According to r2SCAN+rVV10, Si(100)-(2×1), with one H on each dimer atom, after replacing 3.4 H per nm² by Cl (1.18 nm² cell) has a broken back-bond count per simulation cell of 0.0.